With LAK on r2SCAN geometries, we obtain for an In atom (bonded to 6 O; 2.52 Å from the defect) at an O vacancy holding one H (charge +1; as H on metal; the missing O was bonded to 4 In; nearest metals In at 2.3 Å, In at 2.4 Å, In at 2.5 Å, In at 2.5 Å and In at 3.0 Å) in amorphous form of In2O3 (remark: such values missed their lab check, which had only other elements; a learned potential made the glass) a quadrupole coupling constant C_Q of ¹¹⁵In of 172 MHz.
With LAK on r2SCAN geometries, we obtain for an In atom (bonded to 6 O; 3.98 Å from the defect) at an O vacancy holding two H (charge +2; as one H on metal and a hydroxyl; the missing O was bonded to 1 In and 2 Ga; nearest metals Ga at 1.8 Å, Ga at 1.9 Å, In at 2.5 Å, Ga at 3.2 Å and Ga at 3.6 Å) in a-In-Ga-O (cation ratio In:Ga = 1:5) (remark: such values missed their lab check, which had only other elements; a learned potential made the glass) a quadrupole coupling constant C_Q of ¹¹⁵In of 194 MHz.
Calculations on an In atom (bonded to 5 O; 3.37 Å from the defect) at an O vacancy (charge 0; the missing O was bonded to 1 In and 3 Zn; nearest metals Zn at 1.7 Å, Zn at 1.7 Å, Zn at 1.7 Å, In at 2.5 Å and In at 3.4 Å) in amorphous In-Zn oxide (In:Zn = 1:5) with LAK on r2SCAN geometries (remark: such values missed their lab check, which had only other elements; a learned potential made the glass) yield a quadrupole coupling constant C_Q of ¹¹⁵In of -94 MHz.
Calculations on an In atom (bonded to 5 O at 2.06 to 2.27 Å) in a-In-Ga-O (cation ratio In:Ga = 2:1) (pristine structure from quench run 5) with HSE06 on r2SCAN geometries (remark: such values missed their lab check, which had only other elements; a learned potential made the glass) yield a quadrupole coupling constant C_Q of ¹¹⁵In of 124 MHz.
With DFT-r2SCAN, we obtain for an In atom (with a share of the trapped electrons; neighbours O at 2.13, 2.17, 2.22, 2.32 and 2.41 Å; nearest metal In at 2.89 Å; 2.69 Å from the defect) at interstitial H (charge -1; as a hydroxyl; nearest metals In at 2.6 Å, In at 2.7 Å, In at 2.7 Å, In at 2.7 Å and In at 2.7 Å) in amorphous In-Ga-Zn oxide (In:Ga:Zn = 4:1:1) (remark: such values missed their lab check, which had only other elements; a learned potential made the glass; the structure isn't a minimum in HSE06; it may ionize in a larger cell; metals trap two of the electrons, and in HSE06 such forms are almost never as stable as charge +1) a quadrupole coupling constant C_Q of ¹¹⁵In of -145 MHz and an asymmetry η_Q of the quadrupole coupling tensor of 0.70.
With DFT-r2SCAN, we obtain for an In atom (bonded to 5 O at 2.07 to 2.25 Å) in amorphous In-Ga oxide (In:Ga = 1:2) (defect-free, quenched sample 7) (remark: such values missed their lab check, which had only other elements; a learned potential made the glass) a quadrupole coupling constant C_Q of ¹¹⁵In of -132 MHz and an asymmetry η_Q of the quadrupole coupling tensor of 0.49.
Calculations on an In atom (bonded to 6 O; 3.50 Å from the defect) at an O vacancy holding one H (charge +1; as H on metal; the missing O was bonded to 3 In and 1 Zn; nearest metals In at 2.1 Å, In at 2.2 Å, Zn at 2.6 Å, In at 2.7 Å and Zn at 2.9 Å) in a-In–Ga–Zn–O with cation ratio In:Ga:Zn = 3:1:1 with HSE06 on r2SCAN geometries (remark: such values missed their lab check, which had only other elements; a learned potential made the glass) yield a quadrupole coupling constant C_Q of ¹¹⁵In of -129 MHz.
With LAK on r2SCAN geometries, we obtain for an In atom (bonded to 5 O; 3.92 Å from the defect) at interstitial H (charge -1; as H on metal; nearest metals In at 1.9 Å, In at 2.0 Å, In at 2.2 Å, In at 3.0 Å and Zn at 3.3 Å) in a-In-Zn-O (cation ratio In:Zn = 2:1) (remark: such values missed their lab check, which had only other elements; a learned potential made the glass; usually not the lowest form at this charge; includes a lasting rearrangement of the glass) a quadrupole coupling constant C_Q of ¹¹⁵In of 183 MHz.
Calculations on an In atom (bonded to 6 O at 2.09 to 2.52 Å) in a-In–Ga–Zn–O with cation ratio In:Ga:Zn = 5:1:6 (pristine structure from quench run 6) with HSE06 on r2SCAN geometries (remark: such values missed their lab check, which had only other elements; a learned potential made the glass) yield a quadrupole coupling constant C_Q of ¹¹⁵In of 253 MHz.
With LAK on r2SCAN geometries, we obtain for an In atom (bonded to 6 O; 2.93 Å from the defect) at interstitial H (charge -1; as a hydroxyl; nearest metals In at 2.4 Å, Zn at 2.5 Å, In at 2.7 Å, In at 2.9 Å and In at 2.9 Å) in amorphous In-Zn oxide (In:Zn = 5:1) (remark: such values missed their lab check, which had only other elements; a learned potential made the glass; it may ionize in a larger cell; metals trap two of the electrons, and in HSE06 such forms are almost never as stable as charge +1) a quadrupole coupling constant C_Q of ¹¹⁵In of 355 MHz.
Calculations on an In atom (bonded to 6 O; 3.73 Å from the defect) at an O vacancy (charge +2; the missing O was bonded to 1 In and 2 Zn; nearest metals Zn at 2.0 Å, In at 2.0 Å, Zn at 2.1 Å, Ga at 3.5 Å and In at 3.7 Å) in amorphous In-Ga-Zn oxide (In:Ga:Zn = 1:2:1) with DFT-r2SCAN (remark: such values missed their lab check, which had only other elements; a learned potential made the glass; includes a lasting rearrangement of the glass) yield a quadrupole coupling constant C_Q of ¹¹⁵In of -132 MHz and an asymmetry η_Q of the quadrupole coupling tensor of 0.58.
Calculations on an In atom (bonded to 5 O; 3.64 Å from the defect) at an O vacancy holding two H (charge 0; as two H on metals; the missing O was bonded to 4 Zn; nearest metals Zn at 1.7 Å, Zn at 2.0 Å, Zn at 2.5 Å, Zn at 3.1 Å and Zn at 3.4 Å) in a-In-Zn-O (cation ratio In:Zn = 1:3) with HSE06 on r2SCAN geometries (remark: such values missed their lab check, which had only other elements; a learned potential made the glass; includes a lasting rearrangement of the glass) yield a quadrupole coupling constant C_Q of ¹¹⁵In of -121 MHz.
With DFT-r2SCAN, we obtain for an In atom (bonded to 5 O; 3.96 Å from the defect) at interstitial H (charge -1; as H on metal; nearest metals Zn at 1.7 Å, In at 1.8 Å, Zn at 2.7 Å, Zn at 2.8 Å and Zn at 3.0 Å) in a-In–Ga–Zn–O with cation ratio In:Ga:Zn = 2:1:3 (remark: such values missed their lab check, which had only other elements; a learned potential made the glass; usually not the lowest form at this charge; includes a lasting rearrangement of the glass) a quadrupole coupling constant C_Q of ¹¹⁵In of 53 MHz and an asymmetry η_Q of the quadrupole coupling tensor of 0.45.
Calculations on an In atom (bonded to 5 O; 3.28 Å from the defect) at interstitial H (charge +1; as a hydroxyl; nearest metals Zn at 2.3 Å, Zn at 2.3 Å, Zn at 2.6 Å, Zn at 2.9 Å and In at 3.0 Å) in a-In-Zn-O (cation ratio In:Zn = 1:1) with LAK on r2SCAN geometries (remark: such values missed their lab check, which had only other elements; a learned potential made the glass) yield a quadrupole coupling constant C_Q of ¹¹⁵In of -152 MHz.
With HSE06 on r2SCAN geometries, we obtain for an In atom (bonded to 5 O; 3.33 Å from the defect) at an O vacancy (charge +2; the missing O was bonded to 1 In and 2 Ga; nearest metals Ga at 1.7 Å, Ga at 2.2 Å, In at 2.3 Å, Zn at 3.1 Å and In at 3.3 Å) in amorphous In-Ga-Zn oxide (In:Ga:Zn = 2:1:1) (remark: such values missed their lab check, which had only other elements; a learned potential made the glass; includes a lasting rearrangement of the glass) a quadrupole coupling constant C_Q of ¹¹⁵In of 114 MHz.
Calculations on an In atom (with a share of the trapped electrons; neighbours O at 2.07, 2.18, 2.27 and 2.44 Å; nearest metal Ga at 2.59 Å; 2.16 Å from the defect) at an O vacancy holding one H (charge -1; as H on metal; the missing O was bonded to 1 In, 1 Ga and 2 Zn; nearest metals Zn at 1.9 Å, Zn at 2.0 Å, Ga at 2.0 Å, In at 2.2 Å and Zn at 2.8 Å) in a-In–Ga–Zn–O with cation ratio In:Ga:Zn = 1:3:6 with HSE06 on r2SCAN geometries (remark: such values missed their lab check, which had only other elements; a learned potential made the glass; it may ionize in a larger cell; metals trap two of the electrons, and in HSE06 such forms are almost never as stable as charge +1; the sign means little, as η is near 1) yield a quadrupole coupling constant C_Q of ¹¹⁵In of 389 MHz and an asymmetry η_Q of the quadrupole coupling tensor of 0.89.
With DFT-r2SCAN, we obtain for an In atom (bonded to 5 O; to 4 O without the defect; 3.13 Å from the defect) at an O vacancy with one H 2.8 Å away (charge -1; as H on metal; the missing O was bonded to 4 In; the metals nearest to the vacant site are In at 1.7 Å, In at 2.0 Å, In at 2.2 Å, In at 2.4 Å and Ga at 3.4 Å) in a-In–Ga–Zn–O with cation ratio In:Ga:Zn = 3:2:1 (remark: such values missed their lab check, which had only other elements; a learned potential made the glass; it may ionize in a larger cell; metals trap two of the electrons, and in HSE06 such forms are almost never as stable as charge +1) a quadrupole coupling constant C_Q of ¹¹⁵In of -354 MHz and an asymmetry η_Q of the quadrupole coupling tensor of 0.38.
With DFT-r2SCAN, we obtain for an In atom (bonded to 6 O at 2.03 to 2.26 Å) in amorphous In-Ga-Zn oxide (In:Ga:Zn = 2:3:1) (defect-free, quenched sample 5) (remark: such values missed their lab check, which had only other elements; a learned potential made the glass) a quadrupole coupling constant C_Q of ¹¹⁵In of -220 MHz and an asymmetry η_Q of the quadrupole coupling tensor of 0.81.
Calculations on an In atom (bonded to 6 O at 2.08 to 2.30 Å) in a-In-Ga-O (cation ratio In:Ga = 1:1) (pristine structure from quench run 6) with HSE06 on r2SCAN geometries (remark: such values missed their lab check, which had only other elements; a learned potential made the glass) yield a quadrupole coupling constant C_Q of ¹¹⁵In of 275 MHz.
Calculations on an In atom (bonded to 5 O; to 4 O without the defect; 3.30 Å from the defect) at an O vacancy (charge +2; the missing O was bonded to 2 In and 2 Zn; nearest metals Zn at 2.4 Å, In at 2.6 Å, Zn at 2.6 Å, In at 2.7 Å and In at 3.3 Å) in a-In–Ga–Zn–O with cation ratio In:Ga:Zn = 5:1:3 with DFT-r2SCAN (remark: such values missed their lab check, which had only other elements; a learned potential made the glass; includes a lasting rearrangement of the glass) yield a quadrupole coupling constant C_Q of ¹¹⁵In of 202 MHz and an asymmetry η_Q of the quadrupole coupling tensor of 0.77.
With DFT-r2SCAN, we obtain for an In atom (bonded to 6 O; 3.50 Å from the defect) at interstitial H (charge -1; as H on metal; nearest metals In at 1.9 Å, In at 2.1 Å, Ga at 2.3 Å, Ga at 2.6 Å and In at 2.8 Å) in a-In–Ga–Zn–O with cation ratio In:Ga:Zn = 10:1:1 (remark: such values missed their lab check, which had only other elements; a learned potential made the glass; usually not the lowest form at this charge) a quadrupole coupling constant C_Q of ¹¹⁵In of 111 MHz and an asymmetry η_Q of the quadrupole coupling tensor of 0.63.
Calculations on an In atom (bonded to 5 O; to 6 O without the defect; 2.61 Å from the defect) at an O vacancy (charge +2; the missing O was bonded to 2 In and 2 Ga; nearest metals Ga at 2.3 Å, In at 2.3 Å, Ga at 2.4 Å, In at 2.6 Å and Ga at 3.4 Å) in a-In-Ga-O (cation ratio In:Ga = 3:1) with LAK on r2SCAN geometries (remark: such values missed their lab check, which had only other elements; a learned potential made the glass; includes a lasting rearrangement of the glass) yield a quadrupole coupling constant C_Q of ¹¹⁵In of -234 MHz.
With HSE06 on r2SCAN geometries, we obtain for an In atom (bonded to 6 O at 2.08 to 2.43 Å) in amorphous In-Ga-Zn oxide (In:Ga:Zn = 2:1:2) (defect-free, quenched sample 7) (remark: such values missed their lab check, which had only other elements; a learned potential made the glass) a quadrupole coupling constant C_Q of ¹¹⁵In of -239 MHz.
With DFT-r2SCAN, we obtain for an In atom (bonded to 5 O; 3.59 Å from the defect) at an O vacancy (charge +2; the missing O was bonded to 1 In and 2 Ga; nearest metals Ga at 1.8 Å, In at 2.4 Å, Ga at 2.7 Å, Ga at 3.2 Å and In at 3.6 Å) in a-In–Ga–Zn–O with cation ratio In:Ga:Zn = 1:1:2 (remark: such values missed their lab check, which had only other elements; a learned potential made the glass) a quadrupole coupling constant C_Q of ¹¹⁵In of 157 MHz and an asymmetry η_Q of the quadrupole coupling tensor of 0.89.